Calculated properties

[DD-r2SCANH] Ga1 K1 O2 (space group I-42d): calculated band gap = 6.51 eV
[DFT (LDA)] As2 Sc3 Zr1 (space group P-4m2): density of states within about 0.2 eV of the Fermi level = 0.848 states/eV per atom
[DFT-PBEsol] Cd1 Se3 Zn2 (space group P3m1), at 4.5 GPa: volume = 22.6 Å³/atom
[DFT-PBEsol] Pb4SnS3Se2 (space group Imm2) (remark: without LO-TO splitting): top optical phonon = 220 cm-1
[MACE-MPA-0 (machine-learned potential)] As1 Ca1 Cd1 Sb1 Sr1 (space group Cmc2_1), +2% uniaxial strain along [100], other dimensions held: energy relative to the unstrained cell = 2.844 meV/atom, uniaxial stress, positive in tension = 1.502 GPa
[DFT-PBEsol] F6 Ga1 Y1 (space group Fm-3m), -1% biaxial strain in the (001) plane: static permittivity = 6.1
[DFT-PBEsol] orthorhombic LaGaO3 (space group Pnma), +2.4% shear strain between [100] and [010]: calculated smallest direct gap = 3.745 eV; vs experiment: unstrained LaGaO3 (orthorhombic perovskite, Pnma): band gap 4.4 eV
[optPBE-vdW] Cu2 Hg1 Se3 Sn1 Te1 (space group Cm): energy of mixing from Cu2HgSnTe4 and Cu2HgSnSe4 in the I-42m structure = 6.508 meV/atom
[DFT-r2SCAN] N2 Ta3 V1 (space group P3m1): phonon-limited resistivity at 300 K = 25.1 μΩ cm
[PET-OMat-S (machine-learned potential)] ordered CsBa0.25Sr0.75Bi (space group I-42m), -1.6% biaxial strain in the (001) plane: lowest optical phonon at the zone centre (negative if imaginary) = 26.73 cm⁻¹
[PET-OMat-S (machine-learned potential)] ordered Ga0.625Al0.375Sb0.5As0.5 (space group Amm2), +1.5% uniaxial strain along [100]: volume = 27.0 Å³/atom
[DFT-r2SCAN] CaC2-type BaO2: lattice constant a = 3.810 Å, density = 5.648 g/cm³, mean distance to the nearest neighbour = 1.883 Å, longest distance from Ba to its first shell of neighbours = 2.794 Å; vs experiment: a = 5.351 Å (tetragonal), density 5.43 g/cm³ (tetragonal)
[HSE12s] O4 Sc1 Sr2 (space group I4/mmm): volume = 14.9 Å³/atom
[DFT-r2SCAN] B2 Cd1 O4 (space group Cccm): volume = 9.4 Å³/atom
[DFT-r2SCAN] ordered Cs0.2K0.4Rb0.4F (space group C2/m), -3% uniaxial strain along [001], other dimensions held: energy relative to the unstrained cell = 2.667 meV/atom, uniaxial stress, positive in tension = -1.317 GPa
[DFT-HSE06] Ca1 Cu1 La1 Pd1 (space group F-43m) (remark: without LO-TO splitting): top optical phonon = 179 cm-1
[DFT-HSE06] In1 Lu1 O8 P2 (space group I-4m2) (remark: doubtful: it includes the strain energy of another functional's geometry): energy of mixing from LuPO4 and InPO4 in the I41/amd structure = 3.015 meV/atom
[DFT-r2SCAN] TiIn (space group Pmma), on the lattice of TiAl: density of states within about 0.2 eV of the Fermi level = 0.844 states/eV per atom, mean Fermi velocity = 2.585 10⁵ m/s
[PET-MAD-S 1.6 (machine-learned potential)] C4 Hf1 Nb1 Ti2 (space group Cmmm): volume = 11.1 Å³/atom
[DFT-PBEsol] Pd1 V5 (space group Cmmm), at 1.5 GPa: density of states within about 0.2 eV of the Fermi level = 0.890 states/eV per atom
[r2SCAN+D3(BJ)] rhombohedral Bi2Te3, at 4.5 GPa: lattice constant a = 4.281 Å, lattice constant c = 29.79 Å, density = 8.439 g/cm³, mean distance to the nearest neighbour = 3.047 Å, shortest distance from Te to its first shell of neighbours = 3.014 Å, longest distance from Te to its first shell of neighbours = 3.178 Å; vs experiment: Bi2Te3 (R-3m) at ambient pressure: density 7.8587 g/cm³ (slightly Bi-rich); Bi2Te3 (Sb2Te3 type, R-3m) at ambient pressure: a = 4.35, c = 30.3 Å
[DFT-r2SCAN] Rh1 Sb1 V1 (space group F-43m), at 5 GPa: volume = 17.9 Å³/atom
[DFT-PBEsol] tetragonal CsO2 (space group I4/mmm): density of states within about 0.2 eV of the Fermi level = 2.176 states/eV per atom, mean Fermi velocity = 1.027 10⁵ m/s, Drude plasma energy (mean over directions) = 1.896 eV, Drude plasma energy (in the basal plane) = 1.460 eV, Drude plasma energy (along c) = 2.553 eV, resistivity times mean free path, ρλ (mean over directions) = 13.98 10⁻¹⁶ Ω m²
[DFT-HSE06] Rb2Na2HfTe4 (space group C222) (remark: without LO-TO splitting): top optical phonon = 215 cm-1
[MS1] Ca1 Pd2 Zr2 (space group I4/mmm): density of states within about 0.2 eV of the Fermi level = 0.536 states/eV per atom
[DFT-r2SCAN] Ge1 Mg2 Pt4 Zr1 (space group P4/mmm): density = 12.67 g/cm³, mean distance to the nearest neighbour = 2.758 Å, lattice constant a = 4.279 Å, lattice constant c = 7.105 Å, mean distance from the Pt site to its 14 nearest neighbours = 2.961 Å
[HSE06+D3(BJ)] wurtzite BeSe: calculated smallest direct gap = 5.048 eV; vs experiment: BeSe (zincblende, F-43m): smallest direct gap 5.5 eV (direct gap at zone centre)
[DFT-PBEsol] Ag1 La1 Sn1 (space group P6_3/mmc): energy of formation = -0.66 eV/atom
[DFT-r2SCAN] Al1 Ga3 N1 Sb3 (space group Pmm2): energy of formation = -0.14 eV/atom
[PET-MAD-S 1.6 (machine-learned potential)] Ba1 F8 Pb3 (space group Pm-3m): energy of formation = -3.00 eV/atom
[PET-OMAD-S (machine-learned potential)] As1 Ir1 Te1 (space group P2_13): longitudinal speed of sound in a polycrystal = 4.766 km/s, transverse speed of sound in a polycrystal = 2.722 km/s, elastic Debye temperature = 333.5 K
[DFT-PBEsol] Zn2SnSiO6 (space group R3): volume = 9.8 Å³/atom